isolated system of one neutral rubidium atom and one neutral strontium atom, lowest electronic state found, relative to the separate atoms by scalar-relativistic Hartree-Fock (remark: not checked against measurements) -> pair interaction energy at an interatomic distance of 0.7 Å 712.8 eV, pair interaction energy at an interatomic distance of 0.8 Å 455.0 eV, pair interaction energy at an interatomic distance of 0.9 Å 305.3 eV, pair interaction energy at an interatomic distance of 1 Å 210.5 eV, pair interaction energy at an interatomic distance of 1.1 Å 147.1 eV, pair interaction energy at an interatomic distance of 1.2 Å 105.2 eV
isolated system of one neutral helium atom and one neutral krypton atom, lowest electronic state found, relative to the separate atoms by scalar-relativistic MP2 (remark: the same calculation in r2SCAN missed its lab check on noble gases' repulsion below 80 eV) -> pair interaction energy at an interatomic distance of 0.7 Å 72.95 eV, pair interaction energy at an interatomic distance of 0.8 Å 48.97 eV, pair interaction energy at an interatomic distance of 1 Å 25.66 eV, pair interaction energy at an interatomic distance of 1.1 Å 18.95 eV, pair interaction energy at an interatomic distance of 1.2 Å 13.99 eV, pair interaction energy at an interatomic distance of 1.3 Å 10.27 eV
isolated system of one neutral boron atom and one neutral strontium atom, lowest electronic state found, relative to the separate atoms by scalar-relativistic CCSD(T) (remark: not checked against measurements) -> pair interaction energy at an interatomic distance of 1.5 Å 6.873 eV, pair interaction energy at an interatomic distance of 1.6 Å 5.012 eV, pair interaction energy at an interatomic distance of 1.8 Å 2.557 eV, pair interaction energy at an interatomic distance of 2 Å 0.786 eV, pair interaction energy at an interatomic distance of 2.2 Å -0.109 eV
isolated system of one neutral lithium atom and one neutral niobium atom, lowest electronic state found, relative to the separate atoms by scalar-relativistic CCSD(T) (remark: not checked against measurements) -> pair interaction energy at an interatomic distance of 1.4 Å 4.928 eV, pair interaction energy at an interatomic distance of 1.5 Å 3.467 eV, pair interaction energy at an interatomic distance of 1.6 Å 2.555 eV, pair interaction energy at an interatomic distance of 1.8 Å 0.808 eV, pair interaction energy at an interatomic distance of 2 Å -0.313 eV
isolated system of one neutral sodium atom and one neutral mercury atom, lowest electronic state found, relative to the separate atoms by scalar-relativistic LDA (remark: not checked against measurements) -> pair interaction energy at an interatomic distance of 2 Å 2.145 eV, pair interaction energy at an interatomic distance of 2.2 Å 0.876 eV, pair interaction energy at an interatomic distance of 2.4 Å 0.241 eV, pair interaction energy at an interatomic distance of 2.6 Å -0.067 eV, pair interaction energy at an interatomic distance of 2.8 Å -0.202 eV, pair interaction energy at an interatomic distance of 3 Å -0.248 eV
isolated system of one neutral tungsten atom and one neutral osmium atom, lowest electronic state found, relative to the separate atoms by scalar-relativistic LDA (remark: not checked against measurements) -> pair interaction energy at an interatomic distance of 0.45 Å 7400.0 eV, pair interaction energy at an interatomic distance of 0.5 Å 5200.1 eV, pair interaction energy at an interatomic distance of 0.6 Å 2618.9 eV, pair interaction energy at an interatomic distance of 0.7 Å 1416.2 eV, pair interaction energy at an interatomic distance of 0.8 Å 799.2 eV, pair interaction energy at an interatomic distance of 0.9 Å 461.8 eV
pair of neutral Au atoms in vacuum, lowest electronic state found, relative to the separate atoms by scalar-relativistic r2SCAN (remark: not checked against measurements) -> pair interaction energy at an interatomic distance of 1 Å 360.7 eV, pair interaction energy at an interatomic distance of 1.1 Å 230.7 eV, pair interaction energy at an interatomic distance of 1.2 Å 148.8 eV, pair interaction energy at an interatomic distance of 1.3 Å 96.53 eV, pair interaction energy at an interatomic distance of 1.4 Å 61.65 eV, pair interaction energy at an interatomic distance of 1.5 Å 38.95 eV
isolated system of one neutral potassium atom and one neutral vanadium atom, lowest electronic state found, relative to the separate atoms by scalar-relativistic r2SCAN (remark: not checked against measurements; r2SCAN's free V atom has a configuration that isn't the lowest in CCSD(T)) -> pair interaction energy at an interatomic distance of 2.4 Å 0.127 eV, pair interaction energy at an interatomic distance of 2.6 Å -0.239 eV